DFT results

Compound, Case, Method, Remark, Energy relative to AbC AcA stacking [meV per unit cell], Interlayer separation measured between the facing planes of atoms [Å]
antiparallel bilayer of H-WTe2 on HfS2 in AbC BaB stacking, "sites lettered from the bottom, anions in capitals, strained to a common lattice", optB86b-vdW, "not checked against measurements; rough, as the gap is nearly or fully closed; sensitive to the choice of valence shells", 30.96, 3.322